We ran GGA-PBEsol on the (001) surface plane of triclinic Ba<sub>2</sub>Se<sub>3</sub> [P-1, #2] (13.0 Å thick) and found that its surface energy is 0.3 J/m2.
We ran r2SCAN meta-GGA on the (010) surface plane of orthorhombic Cu<sub>2</sub>Ba<sub>3</sub>O<sub>5</sub> [Immm, #71] (6.1 Å thick) and found that its surface energy is 0.8 J/m2.
We ran HISS on the (100) surface plane of tetragonal Zn<sub>5</sub>Zr<sub>2</sub>Sc [I4/mmm, #139] (6.6 Å thick) (remark: doubtful: it includes the strain energy of another functional's geometry) and found that its surface energy is 1.6 J/m2.
When the (100) surface plane of tetragonal Pd<sub>3</sub>Pt<sub>4</sub>Ir [I4/mmm, #139] (9.7 Å thick) is calculated with GGA-PBEsol, the surface energy is 2.3 J/m2.
We ran r2SCAN+SOC on the (100) surface plane of orthorhombic GaCu<sub>2</sub>La<sub>2</sub> [Immm, #71] (8.6 Å thick) (remark: doubtful: it includes the strain energy of another functional's geometry) and found that its surface energy is 1.0 J/m2.
When the (010) surface plane of monoclinic Ga<sub>2</sub>In<sub>3</sub>PAs<sub>4</sub> [Cm, #8] (6.2 Å thick) is calculated with r2SCAN+rVV10 (remark: doubtful: it includes the strain energy of another functional's geometry), the surface energy is 0.8 J/m2.
When the (11-20) surface of LiBaP [P63/mmc] (6.7 Å film) is calculated with MACE-MPA-0 (machine-learned potential), the surface energy is 0.8 J/m2.
When the (100) surface plane of monoclinic Cu<sub>2</sub>Ag<sub>7</sub> [C2/m, #12] (8.6 Å thick) is calculated with EAM (force field), the surface energy is 1.1 J/m2.
We ran optPBE-vdW on the (001) surface plane of orthorhombic FeTlBr<sub>3</sub> [Pnma, #62] (15.1 Å thick) (remark: doubtful: it includes the strain energy of another functional's geometry) and found that its surface energy is 0.2 J/m2.
When the (010) surface plane of monoclinic Pb<sub>2</sub>RuKO<sub>6</sub> [P2<sub>1</sub>/c, #14] (6.3 Å thick) is calculated with GGA-PBEsol, the surface energy is 0.3 J/m2.
We ran GGA-PBEsol on the (100) surface plane of tetragonal CuMoTi<sub>6</sub> [I4/mmm, #139] (8.6 Å thick) and found that its surface energy is 2.0 J/m2.
When the (11-20) surface plane of rhombohedral ScYLa<sub>2</sub> [R3m, #160] (3.5 Å thick) is calculated with GGA-PBEsol, the surface energy is 1.1 J/m2.